## Y,H-codoped polar orthorhombic ZrO2 (Pca2₁) with Y on 6.25% of cation sites and H on 3.12% of anion sites, mechanically free, single Zr30Y2O62H2 SQS, monodomain, long axis as 1, polarization as 3, sign of P taken from the fluorite reference
HSE06 results
remark: not checked against measurements
elastic stiffness C11: 339 GPa
elastic stiffness C22: 391 GPa
elastic stiffness C33: 386 GPa
elastic stiffness C23: 129 GPa
elastic stiffness C13: 99 GPa
elastic stiffness C12: 131 GPa

## HfO2 (polar orthorhombic, No. 29) doped with Y and Mo on 6.25% and 3.12% of the cation sites respectively, mechanically free, single Hf29Y2MoO64 SQS, monodomain, long axis as 1, polarization as 3, sign of P taken from the fluorite reference
LDA results
remark: not checked against measurements
elastic stiffness C11: 406 GPa
elastic stiffness C22: 401 GPa
elastic stiffness C33: 387 GPa
elastic stiffness C23: 136 GPa
elastic stiffness C13: 130 GPa
elastic stiffness C12: 163 GPa